LDA predicts that orthorhombic Zr₃Co in Cmcm, orthorhombic has a theoretical band gap E_g of 0.00 eV.

r2SCAN+rVV10 predicts that orthorhombic MoI₂Cl in Cmcm, orthorhombic has a theoretical band gap E_g of 1.74 eV.

r2SCAN gives NaN3 in R-3m a theoretical band gap E_g of 4.48 eV.

HSE06 gives Na3PtH5 in Imm2 a theoretical band gap E_g of 1.47 eV.

an optimally tuned hybrid with spin-orbit coupling gives tetragonal magnesium indium selenide in I-42m, tetragonal a theoretical band gap E_g of 2.36 eV.

r2SCAN+rVV10 predicts that tetragonal CsRhP in P4/nmm, tetragonal (without spin polarization) has a theoretical band gap E_g of 0.00 eV.

an optimally tuned hybrid with spin-orbit coupling predicts that rhombohedral lanthanum magnesium titanate in R-3, rhombohedral has a theoretical band gap E_g of 5.44 eV.

r2SCAN+U predicts that quadruple perovskite LaCu₃Fe₄O₁₂ has a theoretical band gap E_g of 1.04 eV.

HSE06 predicts that monoclinic LuCu₂ScS₄ in Pm, monoclinic has a theoretical band gap E_g of 2.00 eV.

HSE06 predicts that orthorhombic LuBiO₃ in Pna2₁, orthorhombic has a theoretical band gap E_g of 4.28 eV.

HSEsol predicts that Cs4Sb2I3Cl9 in P4mm has a theoretical band gap E_g of 0.66 eV.

HSE06 gives orthorhombic LaTeI in Pmmn, orthorhombic a theoretical band gap E_g of 2.61 eV.

r2SCANh predicts that RbMg6Se6Br in Imm2 has a theoretical band gap E_g of 3.85 eV.

HSEsol predicts that TlAl2TeBr5 in P-1 has a theoretical band gap E_g of 4.46 eV.

DD-RSH-CAM with spin-orbit coupling predicts that tetragonal NaTl₃Se₄ in I422, tetragonal has a theoretical band gap E_g of 1.67 eV.

r2SCAN gives monoclinic K₂BaHfO₄ in P2/c, monoclinic a theoretical band gap E_g of 3.77 eV.

HSE06 predicts that CaThF6 in P-6m2 has a theoretical band gap E_g of 7.66 eV.

DD-r2SCANH with spin-orbit coupling gives Rb(HF)F·H2O in P21 a theoretical band gap E_g of 11.22 eV.

r2SCAN+U gives monoclinic Ca₂PbWO₆ in C2/c, monoclinic a theoretical band gap E_g of 2.70 eV.

r2SCAN+U predicts that MnVO3(AsO4) in P1 has a theoretical band gap E_g of 2.12 eV.

HSEsol gives orthorhombic Sn₄SCl₆ in Imm2, orthorhombic a theoretical band gap E_g of 2.55 eV.

r2SCAN predicts that triclinic sodium yttrium fluoride in P1, triclinic has a theoretical band gap E_g of 8.36 eV.

HSE06 gives Mo2RuSb7 in I4/mmm a theoretical band gap E_g of 0.74 eV.

G0W0 with spin-orbit coupling gives monoclinic ZnTaO₃F in P2₁, monoclinic a theoretical band gap E_g of 5.76 eV.